DFT results

At the r2SCAN level, La2Zn12Al5 (R-3m) shows a formation energy of -0.27 eV/atom.